{"compound": "trigonal SnMoS2Se2", "space_group": "P3m1, trigonal", "system": "neutral point defect Se_Sn (next to 6 Se), relative to the pure elements, supercell of 36 atoms", "method": "r2SCAN+rVV10", "defect formation enthalpy ΔH_f [eV]": 0.85}
{"compound": "orthorhombic LiB2C4(0 1 0) surface", "space_group": "Amm2, orthorhombic", "system": "3.9 Å thick film", "method": "PET-OMAD-S (machine-learned potential)", "surface energy [J m⁻²]": 3.79}